Computed values

Si₀.₅Ge₀.₅(100)-(2×1) surface, each dimer atom capped by one Cl, etch step (*Si)SiCl3 + H(g) → *Si• + SiHCl3(g) (H• breaking the last Si-Si back bond; once the site has reacted with 2 Cl2), 1.22 nm^2 surface supercell
functional: r2SCAN+rVV10
remark: includes the strain of a crowded layer; one random arrangement of the alloy; other bonds change too
change in zero-point energy from the separated reactants to the separated products: 0.21 eV

otherwise clean Si(001)-2×1, strained by −1.5% in its plane, reaction SiH2* → SiH* + H* (decomposition of an adsorbed fragment; the group's H moves to a surface Si atom that is bonded to its site) bridging neighbouring atoms of two dimers in one row (Si and Si), 2.29 nm² cell
functional: r2SCAN+rVV10
remark: a state with two lone dangling bonds may have a lower, spin-polarized form; its electronic state is in doubt
zero-point energy correction to the reaction energy: -0.03 eV